Calculated properties

monoclinic Ti5CuSb2 (C2/c), V(Ti)[0] center (15-fold site), 32-atom cell, chemical potentials of the pure elements | LDA (remark: doubtful: it includes the strain energy of another functional's geometry) | E_form 2.24 eV
hexagonal LaNi3Zn2 (P6/mmm), Zn(La)[0] center, 36-atom cell, chemical potentials of the pure elements | r2SCAN | E_form 0.95 eV
Sr2AuBi (P4/mmm), neutral Sr vacancy, 32-atom cell, from the pure elements | PET-OMat-S (machine-learned potential) | E_form 1.87 eV
tetragonal Ba2TiRuO6 (I4/mmm), O(i)[0] center, 30-atom cell, chemical potentials of the pure elements | rev-vdW-DF2 (remark: doubtful: it includes the strain energy of another functional's geometry) | E_form 2.13 eV
rhombohedral ZrTi6Sn4 (R-3m), Sn(i)[0] center, 33-atom cell, chemical potentials of the pure elements | PBEsol | E_form 3.32 eV
orthorhombic Nb12Al3Sn (Pmmm), Al(Nb)[0] center (site 2 of 5), 32-atom cell, chemical potentials of the pure elements | PET-OMAD-S (machine-learned potential) | E_form -0.12 eV
MgIn2Se4 (P-42m), neutral Cu interstitial, 28-atom cell, from the pure elements | LAK (remark: doubtful: it includes the strain energy of another functional's geometry) | E_form 1.10 eV
ZnNbF6 (R-3), neutral F interstitial, 32-atom cell, from the pure elements | SevenNet-0 (machine-learned potential) | E_form -3.55 eV
trigonal Hf4ZrSe5Te5 (P3m1), V(Se)[0] center (site 3 of 5), 45-atom cell, chemical potentials of the pure elements | optB86b-vdW (remark: doubtful: it includes the strain energy of another functional's geometry) | E_form 3.30 eV
monoclinic CaMg5Se6 (C2/m), V(Mg)[0] center (site 1 of 3), 36-atom cell, chemical potentials of the pure elements | r²SCAN+SOC (remark: doubtful: it includes the strain energy of another functional's geometry) | E_form 4.92 eV
orthorhombic VMnIrNi (Pmmm), Vac(Ni)[0] center, 32-atom cell, chemical potentials of the pure elements | LDA (remark: doubtful) | E_form 2.99 eV
Ra2YOsO6 (I4/mmm), neutral Y-on-Ra antisite, 40-atom cell, chemical potentials of the pure elements | HSE06 (remark: not the ground state; doubtful: it includes the strain energy of another functional's geometry) | E_form 0.78 eV
rhombohedral RhPt3Sb8 (R-3), V(Pt)[0] center, 24-atom cell, chemical potentials of the pure elements | PET-OMAD-S (machine-learned potential) | E_form 3.15 eV
tetragonal SrRh4Si3 (P4/mmm), Si(Rh)[0] center, 32-atom cell, chemical potentials of the pure elements | r2SCAN | E_form 1.61 eV
rhombohedral Ba2AuSi (R3m), V(Ba)[0] center (site 2 of 2), 28-atom cell, chemical potentials of the pure elements | r²SCAN+SOC (remark: doubtful: it includes the strain energy of another functional's geometry) | E_form 2.17 eV
orthorhombic Sc3Ni4Ge2Si2 (Immm), Ge(Si)[0] center, 33-atom cell, chemical potentials of the pure elements | r²SCAN+rVV10 | E_form 0.46 eV